Simulation summary

Task: estimate the r2SCAN+SOC result for trigonal Mg3Cd2HgSe6 [P3m1].
Answer: V/N 28 Å³ per atom

Task: estimate the PBEsol result for Zn3TiRh4 [P4/mmm] (on the lattice of Al3TiRh4).
Answer: DOS near E_F (about ±0.2 eV) 0.367 states/eV per atom

Task: estimate the HSE06+D3(BJ) result for BiSb3Te4Br4 [Cm].
Answer: calculated electronic band gap 1.2 eV

Task: estimate the HSE06 result for orthorhombic SrZnInSi2 [Imm2].
Answer: calculated electronic band gap 0.0 eV

Task: estimate the HSE06 result for tetragonal CaGa2Al2 [P4/nmm].
Answer: DOS near E_F (about ±0.2 eV) 0.179 states/eV per atom

Q: What does rVV10 give for NbCdI4 [C2/m]?
A: The V/N is 35 Å³ per atom.

Q: What does PBEsol give for half-Heusler ZrPdSn?
A: The lattice parameter a is 6.310 angstrom, the density is 8.365 g/cm³ and the average nearest-neighbor distance ⟨d_NN⟩ is 2.732 angstrom.
Experiment gives it a = 6.321 Å (AgAsMg type, powder) and a density of 8.32 g/cm³ (AgAsMg type, powder, X-ray density).

Task: estimate the PBEsol result for tetragonal Ba2PtH4 [I4/mmm].
Answer: V/N 17 Å³ per atom

Q: What does r2SCAN+D3(BJ) give for monoclinic BiSbTe2Cl2 [Pm]?
A: The V/N is 32 Å³ per atom.

Q: What does r2SCAN+SOC give for orthorhombic ordered In0.8Ga0.2P0.8Sb0.2 [Imm2]?
A: The calculated electronic band gap is 0.3 eV.

Q: What does SCAN give for tetragonal Cs6AgAu3I2 [I4mm] (remark: doubtful: it includes the strain energy of another functional's geometry)?
A: The formation energy referenced to the P4/mmm phases of Cs3Au2I and Cs3Ag2I is 1.241 meV per atom.

Q: What does rev-vdW-DF2 give for tetragonal Na2AgAsSe4 [I-4] (at the lattice parameters of Na2AgAsS4)?
A: The calculated electronic band gap is 0.5 eV.

Q: What does PBEsol give for tetragonal ordered TaVW0.5Mo0.5 [P4mm] (at the lattice parameters of Ta2V2WCr) (remark: without LO-TO splitting)?
A: The highest phonon wavenumber at q = 0 (without LO–TO splitting) is 310 cm⁻¹.

Q: What does PET-OMat-S (machine-learned potential) give for rhombohedral ordered AlP0.6As0.4 [R3m]?
A: The formation enthalpy is -0.6 eV atom⁻¹.

Task: estimate the r2SCAN result for cubic zinc monoxide [F-43m] (shear strain of +1.12% between the [001] and [110] directions).
Answer: average nearest-neighbor distance ⟨d_NN⟩ 1.976 angstrom, shortest Zn–neighbor distance in the first coordination shell 1.976 angstrom and maximum first-shell Zn–neighbour separation r_max 1.977 angstrom

Task: estimate the SCAN result for orthorhombic AgCu3 [Pmmm] (remark: doubtful: it includes the strain energy of another functional's geometry).
Answer: formation enthalpy 0.1 eV atom⁻¹